Calculated properties

Compound, Space group, System, Functional, Remark, Result
α-cristobalite SiO2(101) with 4.9 NH2 per nm², -, "etch step (*O)2SiF2 + HF(g) + NH3(g) → (*O)SiF3 + *OH + NH3(g) (HF breaking the Si-O back bond, with NH3 as the proton's relay; once the site has reacted with 1 HF), 1.63 nm² cell", r2SCAN+rVV10, "the saddle covers only part of the step; the surface is metastable, as it has a lower form; charges from the smooth valence density", Bader effective charge of the reacting Si atom at the reaction's saddle point 3.28 e; Bader effective charge of the reacting O atom at the reaction's saddle point -1.62 e; Bader effective charge of the reacting F atom at the reaction's saddle point -0.81 e; Bader effective charge of the reacting N atom at the reaction's saddle point -1.30 e
lattice diffusion of Sn in Ir, -, -, RPBE, the same calculation in r2SCAN missed its lab check, overall diffusion activation energy (migration plus any defect formation) 3.62 eV
WF6 on the bare (11-20) face of 4H-SiC, -, "coverage 0.93 per nm², reacted: split into WF4 (on C and Si) and 2 × F (on Si), 2 W-F bonds opened", RPBE-D3//r2SCAN+rVV10, the same calculation in r2SCAN+rVV10 missed its lab check; other products may be lower, energy change on reactive adsorption of the gas-phase molecule (negative if exothermic) -3.82 eV
"bare, unpassivated (-111) surface of the monoclinic polymorph of HfO2", -, "F atom (in F4Ta; bonded to Ta, and to Hf of the surface; F-Ta 2.13 Å, F-surface Hf 2.08 Å) of reacted TaF5 (split into F4Ta (on Hf and O) and F (on Hf)), coverage 0.76 per nm²", r2SCAN+rVV10, other products may be lower, Δz above the uppermost heavy atom of the adsorbate-free surface 1.1 angstrom
α-tin monoxide, P4/nmm, cobalt in an interstitial position, DD-RSH-CAM, an unsure finite-size correction; a lower state may be missing; less sure for a partly filled d or f shell; a charge may not be stable; the host's gap may be too wide; this method missed its lab check, (+2/+1) level relative to the valence band maximum 0.13 eV
amorphous In-Zn mixed oxide with a molar In-to-Zn ratio of 1:1, -, "O atom (bonded to 3 In and 1 Zn; 3.70 Å from the defect) at an O vacancy (charge +2; the missing O was bonded to 1 In and 2 Zn; nearest metals Zn at 2.1 Å, Zn at 2.1 Å, In at 2.5 Å, In at 3.4 Å and Zn at 3.5 Å)", DFT-r2SCAN, such values missed their lab check; a learned potential made the glass, C_Q(¹⁷O) 3.22 MHz; asymmetry parameter η of the electric field gradient tensor 0.67
"Pca2₁ Hf0.25Zr0.75O2 with 3.12% Ba on cation sites, compensated by vacancies on 1.56% of O sites", -, "stress-free, one quasi-random Zr24Hf7BaO63 cell, uniform polarization reversal through the tetragonal structure", r2SCAN+rVV10, not checked against measurements; the tetragonal structure is distorted; the reversed state isn't stable, activation energy to reach the tetragonal phase 36.0 meV per formula unit
amorphous Ga-Zn mixed oxide with a molar Ga-to-Zn ratio of 5:1, -, "O atom (bonded to 2 Ga and 1 Zn; 2.58 Å from the defect) at an O vacancy with one H 2.8 Å away (charge -1; as H on metal; the missing O was bonded to 3 Ga; the metals nearest to the vacant site are Ga at 1.5 Å, Ga at 1.6 Å, Ga at 2.3 Å, Ga at 2.9 Å and Ga at 3.1 Å)", DFT-r2SCAN, "not checked against measurements; a learned potential made the glass; metals trap two of the electrons; without the cell's charged background, about 0.2 eV higher per unit of positive charge; with the core hole its sign may differ", initial-state ΔBE(O 1s) vs. the O mean in the defect-free film -0.30 eV; change in the atom's initial-state O 1s binding energy on introducing the defect -0.06 eV
diniobium nitride, P-31m, "fluorine diffusing interstitially, at the highest saddle for diffusion within the (001) plane, F next to 4 Nb and 2 N", DFT-r2SCAN, -, lower F vibrational frequency ħω normal to the jump path in a rigid host lattice 27 meV; higher vibrational energy ħω of F perpendicular to the migration path (host atoms fixed) 62 meV
m-zirconia, -, "defect pair of nitrogen at the oxygen position and niobium at the zirconium position, charge -1, spin 1/2, on the O site with 4 Zr at a mean 2.21 Å, about C1 symmetry, nucleus: Nb with 6 O at 2.03 to 2.28 Å and 1 N at 2.04 Å, part of the defect and with the most spin", DFT-HSE06, not checked against measurements, ⁹³Nb NQCC 89.3 MHz; η_Q 0.54
amorphous In-Ga-Zn oxide (In:Ga:Zn = 1:2:1), -, "O atom (bonded to 1 In and 2 Ga; 3.90 Å from the defect) at interstitial H (charge +1; as a hydroxyl; nearest metals Ga at 2.5 Å, Zn at 2.5 Å, Zn at 2.6 Å, In at 2.8 Å and Ga at 3.0 Å)", DFT-r2SCAN, "not checked against measurements; a learned potential made the glass; without the cell's charged background, about 0.2 eV higher per unit of positive charge; with the core hole its sign may differ", initial-state ΔBE(O 1s) vs. the O mean in the defect-free film -0.21 eV; change in the atom's initial-state O 1s binding energy on introducing the defect -0.01 eV
amorphous Ga2O3 (a-Ga2O3), -, "O atom (bonded to 4 Ga; to 3 Ga without the defect; 2.73 Å from the defect) at an O vacancy (charge 0; the missing O was bonded to 3 Ga; nearest metals Ga at 2.1 Å, Ga at 2.1 Å, Ga at 2.3 Å, Ga at 3.0 Å and Ga at 3.2 Å)", HSE06 on r2SCAN geometries, such values missed their lab check; a learned potential made the glass, C_Q(¹⁷O) -2.84 MHz
an antiparallel bilayer of MgCl2 on HfS2 in AbC CbA stacking, -, "sites lettered from the bottom, anions in capitals, strained to a common lattice", DFT (LDA), not checked against measurements, ΔE vs. AbC AcB stacking 45.83 meV per unit cell; vertical separation between the closest atomic planes of neighboring layers 3.514 angstrom; change in electrostatic potential from the bottom vacuum to the top vacuum 117.4 mV
amorphous phase of InGaZnO4 (270 K/ps quench), -, "In atom (bonded to 6 O; 3.33 Å from the defect) at an O vacancy with one H 4.6 Å away (charge +1; as H on metal; the missing O was bonded to 1 In and 3 Zn; the metals nearest to the vacant site are Zn at 1.9 Å, Zn at 2.3 Å, In at 2.6 Å, Zn at 2.9 Å and Ga at 3.2 Å)", DFT-r2SCAN, "not checked against measurements; a learned potential made the glass; includes a lasting rearrangement of the glass; without the cell's charged background, about 0.2 eV higher per unit of positive charge; with the core hole its sign may differ", initial-state ΔBE(In 1s) vs. the In mean in the defect-free film -0.23 eV; change in the atom's initial-state In 1s binding energy on introducing the defect -0.37 eV
periclase (magnesium oxide), -, "defect pair of nitrogen at the oxygen position and hydrogen in an interstitial position, charge +1, Cs but nearly C3v symmetry, local vibrational mode: the highest of 3, mainly a stretch of N-H", HSE06 at r2SCAN's lattice, -, mode frequency (harmonic) 3325 cm^-1
rutile TiO2, P42/mnm, "Mo on Ti's site, charge +1, spin 1/2, about Cs symmetry, nucleus: Ti with 6 O at 1.91 to 2.02 Å, 2.99 Å from the atom with the most spin, mean of 2 alike", r2SCAN on HSE06 geometries, hardly checked against measurements for such a metal; its structure isn't quite that of the measured centre; in a test radical the isotropic part was over 25% off the all-electron value, isotropic HFCC of titanium-47 -9.73 MHz; ⁴⁷Ti anisotropic hyperfine coupling b (A∥ = a + 2b) 0.16 MHz